First-principles data

## α-gallium mononitride, magnesium–fluorine complex (Mg$_{Ga}$–F$_{i}$), charge -1, spin 1/2, about Cs symmetry, nucleus: Ga with 4 N at 1.95 to 1.96 Å, 2.7 Å from the atom with the most spin
PBEsol on HSE06 geometries results
remark: the isotropic part lacks core polarization
Fermi contact term for ⁶⁹Ga: -12.5 MHz
axial hyperfine coupling constant b of ⁶⁹Ga (with A∥ = a + 2b): 0.86 MHz